With r2SCAN, we obtain for Re1 Se4 Sn1 [P2/m, #10] an average DOS within approximately ±0.2 eV of the Fermi level of 0.415 states/eV per atom, a spin polarisation in the vicinity of the Fermi level of 16.42 % and a largest local spin magnetic moment μ_spin of 1.349 μB.